First-principles data

HSE06 predicts that hexagonal GaAl3As4 (gallium aluminum arsenide) [P6_3mc] has a HSE06 minimum same-k energy spacing from the lowest conduction band to the next near the conduction band minimum (up to 5 eV) of 0.01 eV and a limited electron density-of-states effective mass (HSE06) of 0.15 m₀.
HSE06 gives orthorhombic Be3SiAs2Se2 [Pmc2_1] a HSE06 minimum same-k energy spacing from the lowest conduction band to the next near the conduction band minimum (up to 5 eV) of 0.17 eV.
HSE06 predicts that α-GeS has a HSE06 minimum same-k energy spacing from the lowest conduction band to the next near the conduction band minimum (up to 5 eV) of 0.00 eV, a smallest in-plane principal effective mass of electrons from HSE06 of 0.17 m₀ and an in-plane m*_e,max/m*_e,min (HSE06) of 2.1.
HSE06 predicts that rhombohedral ZnInNS [R3m] has a HSE06 minimum same-k energy spacing from the lowest conduction band to the next near the conduction band minimum (up to 5 eV) of 1.82 eV.